Computed values

| Formula | Symmetry | Theory | ΔHf [eV/atom] |
|---|---|---|---|
| potassium actinium tin oxide (KAcSn₂O₆) | No. 8 | DFT (r2SCAN) | -2.35 |